With HSE06 hybrid DFT, we obtain for orthorhombic La4CuIn3 (space group Pmm2) (uniaxial strain ε = +0.5% along [010]) a theoretical bandgap energy of 0.00 eV.
Calculations on tetragonal YNbGe (space group P4/nmm) with rev-vdW-DF2 yield an electronic density of states near the Fermi level (within about 0.2 eV) of 1.069 states/eV per atom.
Calculations on orthorhombic Ba2PbF6 (space group Immm) ((010) biaxial strain, ε = -0.8%) with DD-RSH-CAM yield a theoretical bandgap energy of 8.88 eV.
With MACE-MPA-0 (machine-learned potential), we obtain for rhombohedral Cs2AgBr (space group R3m) a volume of 53.8 Å³ per atom.